Formula; Space group; Case; Functional; Remark; Work function φ [eV]
Al4 Co1 Ir1 Ni2; I4mm; (1 0 0) surface, 4.0 Å thick film; r2SCAN; -; 4.93
Hf5 In1; P4/mmm; (1 1 0) surface, 6.6 Å thick film; r2SCAN; -; 3.99
Hf1 S3 Se3 Sn2; -; neutral S vacancy (next to 1 Hf and 2 Sn) in a sheet, calculated in a cell of 27 atoms; TM; -; 4.99
Al1 Cu1 Mn1 Pt1; F-43m; (1 1 0) surface, 8.5 Å thick film; HSE06; -; 4.51
Ir4 Ru5; I4/mmm; (1 0 0) surface, 12.1 Å thick film; r2SCAN; -; 4.46
Mg1 Pd2 Zr1; P4/mmm; (1 1 0) surface, 4.5 Å thick film; mBEEF; doubtful; 3.77
Co5 Se8; F-43m; (0 0 1) surface, 14.5 Å thick film; HSE06; -; 5.43
Al3 Cu1 Ni1; R3m; (11-20) surface, 6.9 Å thick film; mBEEF; -; 4.45